First-principles data

| crystal | symmetry | case | theory | remark | result |
|---|---|---|---|---|---|
| Cr | Im-3m | - | DFT-r2SCAN | - | density of states within about 0.2 eV of the Fermi level 0.602 states/eV per atom; mean Fermi velocity 5.606 10⁵ m/s |
| PtSe4Zr | C2/m | - | PBE+D3(BJ) | doubtful | density of states within about 0.2 eV of the Fermi level 0.168 states/eV per atom |
| MnFe | Pm-3m | - | DFT (LDA) | - | density of states within about 0.2 eV of the Fermi level 1.179 states/eV per atom; mean Fermi velocity 3.020 10⁵ m/s; spin polarisation near the Fermi level 51.90 %; shear modulus (Hill average) 115.6 GPa; Young's modulus (Hill average) 306.0 GPa; elastic constant C11 368.4 GPa |
| C4MoNbW2 | Pmm2 | at 5 GPa | DFT (LDA) | - | density of states within about 0.2 eV of the Fermi level 0.349 states/eV per atom |
| AlCZr2 MAX phase | - | +0.5% strain applied along the [0001] axis | DFT-PBEsol | - | density of states within about 0.2 eV of the Fermi level 0.338 states/eV per atom; energy relative to the unstrained cell 0.252 meV/atom; uniaxial stress, positive in tension 1.044 GPa |
| B2Co3Pd | Fmm2 | -1.5% strain applied along the [001] axis | DFT-PBEsol | - | density of states within about 0.2 eV of the Fermi level 1.153 states/eV per atom; spin polarisation near the Fermi level -56.23 %; largest spin moment on one atom 0.917 μB; energy relative to the unstrained cell 1.678 meV/atom; uniaxial stress, positive in tension -4.055 GPa |
| N2TaW | Imm2 | - | DFT-PBEsol | - | density of states within about 0.2 eV of the Fermi level 0.339 states/eV per atom; mean Fermi velocity 5.607 10⁵ m/s |
| CdS2Sn | Pmm2 | cell parameters taken from PbSnS2 | PW91 | - | density of states within about 0.2 eV of the Fermi level 0.135 states/eV per atom |
| NbWO5 | I4mm | at 20 GPa | r2SCAN+rVV10 | - | density of states within about 0.2 eV of the Fermi level 0.159 states/eV per atom |
| CoIr | R-3m | -1.5% equibiaxial strain in (0001) | DFT-PBE | not the ground state | density of states within about 0.2 eV of the Fermi level 1.420 states/eV per atom; mean Fermi velocity 3.811 10⁵ m/s; spin polarisation near the Fermi level -9.42 %; largest spin moment on one atom 1.520 μB; energy relative to the unstrained cell 12.30 meV/atom; mean in-plane stress, positive in tension -10.42 GPa |
| MnFe2Ni3 | P2/m | -2.25% biaxial strain in the (001) plane | DFT-r2SCAN | - | density of states within about 0.2 eV of the Fermi level 0.600 states/eV per atom; spin polarisation near the Fermi level -47.22 %; largest spin moment on one atom 3.349 μB |
| AlMo | Cmmm | +4.5% strain applied along the [100] axis | DFT-PBEsol | - | density of states within about 0.2 eV of the Fermi level 0.642 states/eV per atom; uniaxial stress, positive in tension 6.375 GPa |
| Se4Sn3Te2 | P-3m1 | +2% equibiaxial strain in (0001) | DFT (LDA) | doubtful: the k-mesh, or the interpolation on it, may be too coarse | density of states within about 0.2 eV of the Fermi level 0.345 states/eV per atom |
| CoPdSi2 | P2_1 | -1% equibiaxial strain in (001) | DFT-PBEsol | - | density of states within about 0.2 eV of the Fermi level 0.414 states/eV per atom; energy relative to the unstrained cell 1.768 meV/atom; mean in-plane stress, positive in tension -2.238 GPa |
| Pb2Se3Zn | I4/mmm | - | optB88-vdW | doubtful | density of states within about 0.2 eV of the Fermi level 0.034 states/eV per atom |
| O4TiW | Cmmm | - | DFT-r2SCAN | - | density of states within about 0.2 eV of the Fermi level 0.608 states/eV per atom |
| CrMnSe2 | P4/mmm | - | DFT-r2SCAN | - | density of states within about 0.2 eV of the Fermi level 0.256 states/eV per atom; mean Fermi velocity 5.879 10⁵ m/s; spin polarisation near the Fermi level 91.23 %; largest spin moment on one atom 4.498 μB |
| ClN2ScV2 | P-6m2 | - | DFT-PBEsol | - | density of states within about 0.2 eV of the Fermi level 0.667 states/eV per atom |
| MgZr2N3Cl | P4/mmm | - | BLYP | doubtful | density of states within about 0.2 eV of the Fermi level 0.126 states/eV per atom |
| Co3Ru | R-3m | -3% equibiaxial strain in (0001) | DFT-PBE | - | density of states within about 0.2 eV of the Fermi level 1.283 states/eV per atom; mean Fermi velocity 3.216 10⁵ m/s; spin polarisation near the Fermi level -32.92 %; largest spin moment on one atom 1.643 μB |
| S2Se2VW | P3m1 | - | PBE+D3(BJ) | - | density of states within about 0.2 eV of the Fermi level 0.283 states/eV per atom; spin polarisation near the Fermi level -37.96 %; largest spin moment on one atom 0.719 μB |
| CuSiO3 | Pmn21 | - | PBE+D3(BJ) | - | density of states within about 0.2 eV of the Fermi level 0.369 states/eV per atom |
| Hf2N5Ta3 | Amm2 | - | DFT (LDA) | - | density of states within about 0.2 eV of the Fermi level 0.444 states/eV per atom |
| V6GaSn | Pm-3 | no spin | DFT-PBE | - | density of states within about 0.2 eV of the Fermi level 1.772 states/eV per atom |